First-principles data

compound	space group	case	method	remark	result
(110)-oriented tetragonal ordered Si₀.₅Sn₀.₅ surface	#95	film thickness: 8.5 Å, termination: H	WC	-	IP 4.54 eV
CaTlI3	-	sheet	PBEsol	-	IP 5.89 eV
(0001)-oriented rhombohedral V₃Ru₂Fe₂ surface	#166	film thickness 17.7 Å	r2SCAN+rVV10	doubtful	electronic density of states near the Fermi level (within about 0.2 eV) 0.699 states/eV per atom; spin polarization around the Fermi energy -3.90 %; largest local spin magnetic moment μ_spin 2.868 Bohr magnetons
Mg3Bi2	R-3c	(0001) surface, 17.2 Å film	HSE06	-	electron affinity (EA) 4.65 eV
(001)-oriented monoclinic Ba₂SnTe₃ surface	#15	film thickness 9.0 Å	PBEsol	-	electron affinity (EA) 2.23 eV
PtFeO2	-	(11-20) film, about 8 Å thick (on the ordered crystal's own axes)	PBEsol	-	electronic density of states near the Fermi level (within about 0.2 eV) 0.795 states/eV per atom; spin polarization around the Fermi energy -24.91 %; largest local spin magnetic moment μ_spin 2.792 Bohr magnetons
NbGe	-	(001) film, about 10 Å thick, with Ta for the outermost Nb	r2SCAN	-	E_vac − E_F 4.22 eV
tetragonal PrTiGe	#129	-	LDA	-	net magnetic moment μ 0.71 μB per atom